At the r2SCAN meta-GGA level, a (012)-oriented surface of Nb$_{2}$Sr$_{6}$O$_{11}$ (space group P1) shows an E$_{surf}$ of 1.02 J m-2.
According to r2SCAN meta-GGA, a (011)-oriented surface of ZrCuKTe$_{3}$ (space group Cmcm) has an E$_{surf}$ of 0.27 J m-2.
At the r2SCAN meta-GGA level, a (130)-oriented surface of PdHf$_{3}$C (space group Cmcm) shows an E$_{surf}$ of 1.97 J m-2.
According to r2SCAN+rVV10, a (001)-oriented surface of orthorhombic NiGe (space group Pnma) (no spin) has an E$_{surf}$ of 1.74 J m-2.
At the r2SCAN+rVV10 level, a (311)-oriented surface of sulvanite-type VCu$_{3}$Te$_{4}$ (remark: may be polar) shows an E$_{surf}$ of 0.69 J m-2.
According to r2SCAN meta-GGA, the (001) surface of BiTaO4 (space group P-1) has an E$_{surf}$ of 0.74 J m-2.
At the r2SCAN meta-GGA level, a (101)-oriented surface of Zn$_{8}$Ni$_{4}$Li (space group I4/mmm) (no spin) shows an E$_{surf}$ of 1.52 J m-2.
According to r2SCAN+rVV10, a (100)-oriented surface of Sn$_{2}$HgCaP$_{4}$ (space group I-4) has an E$_{surf}$ of 0.65 J m-2.
According to r2SCAN+rVV10, the (100) surface of Na3CuTe2 (space group Pnma) (remark: perhaps lowered by a distortion) has an E$_{surf}$ of 0.42 J m-2.
According to r2SCAN meta-GGA, a (110)-oriented surface of filled skutterudite Co$_{4}$KSb$_{12}$ has an E$_{surf}$ of 0.78 J m-2.
According to r2SCAN meta-GGA, a (001)-oriented surface of Ag$_{5}$Mg$_{4}$Na (space group P4/mmm) has an E$_{surf}$ of 0.54 J m-2.
According to r2SCAN meta-GGA, a (100)-oriented surface of cubic spinel In$_{2}$ZnO$_{4}$ (remark: may be polar) has an E$_{surf}$ of 1.53 J m-2.
According to r2SCAN meta-GGA, the (110) surface of CuSi (space group Immm) has an E$_{surf}$ of 0.94 J m-2.
According to r2SCAN meta-GGA, a (010)-oriented surface of Ca$_{2}$P$_{2}$Se$_{6}$ (space group P2$_{1}$/c) has an E$_{surf}$ of 0.30 J m-2.
At the r2SCAN meta-GGA level, a (110)-oriented surface of ordered Mg$_{0.75}$Zn$_{0.25}$Se (space group Pmn2$_{1}$) shows an E$_{surf}$ of 0.46 J m-2.
At the r2SCAN meta-GGA level, a (123)-oriented surface of Sn$_{2}$BeMgP$_{4}$ (space group I-4) (remark: may be polar) shows an E$_{surf}$ of 0.98 J m-2.
At the r2SCAN+rVV10 level, a (100)-oriented surface of cubic SnTe shows an E$_{surf}$ of 0.35 J m-2.
At the r2SCAN+rVV10 level, the (111) surface of LaHg2Te (space group Cmcm) shows an E$_{surf}$ of 0.68 J m-2.
At the r2SCAN+rVV10 level, a (11-2)-oriented surface of SnCdAg$_{2}$Se$_{3}$S (space group Cm) shows an E$_{surf}$ of 0.48 J m-2.
According to r2SCAN meta-GGA, a (101)-oriented surface of MnZrSi$_{2}$ (space group Immm) has an E$_{surf}$ of 1.96 J m-2.
At the r2SCAN meta-GGA level, a (112)-oriented surface of GaMgAgTe$_{3}$ (space group Cm) shows an E$_{surf}$ of 0.31 J m-2.
At the r2SCAN meta-GGA level, the (101) surface of FeCr2Se4 (space group C2/m) shows an E$_{surf}$ of 0.57 J m-2.
At the r2SCAN meta-GGA level, a (001)-oriented surface of Zr$_{2}$Na$_{5}$F$_{13}$ (space group C2/m) shows an E$_{surf}$ of 0.45 J m-2.
According to r2SCAN meta-GGA, a (14-50)-oriented surface of Rh$_{3}$Ti$_{4}$ (space group R-3) has an E$_{surf}$ of 1.92 J m-2.
According to r2SCAN+rVV10, a (02-21)-oriented surface of Tl$_{3}$AsSe$_{3}$ (space group R3m) has an E$_{surf}$ of 0.33 J m-2.
According to r2SCAN+U, a (121)-oriented surface of Ga$_{2}$BeO$_{4}$ (space group Pnma) has an E$_{surf}$ of 1.54 J m-2.
According to r2SCAN meta-GGA, a (1-10)-oriented surface of ordered CuIn$_{0.5}$Al$_{0.5}$Se$_{1.5}$S$_{0.5}$ (space group P1) has an E$_{surf}$ of 0.46 J m-2.
At the r2SCAN meta-GGA level, the (010) surface of CrB-type LaGa (space group Cmcm) shows an E$_{surf}$ of 0.55 J m-2.
At the r2SCAN meta-GGA level, a (111)-oriented surface of sodalite-type Al$_{6}$Ca$_{4}$O$_{13}$ (remark: may be polar) shows an E$_{surf}$ of 1.55 J m-2.
According to r2SCAN meta-GGA, a (110)-oriented surface of Al$_{16}$Pd$_{3}$Y$_{4}$ (space group P4/mmm) has an E$_{surf}$ of 1.39 J m-2.
According to r2SCAN meta-GGA, the (11-22) surface of CaHg2 (space group P6/mmm) has an E$_{surf}$ of 0.65 J m-2.
According to r2SCAN+rVV10, a (11-24)-oriented surface of Zn$_{2}$Y$_{2}$Te (space group P-6m2) has an E$_{surf}$ of 1.20 J m-2.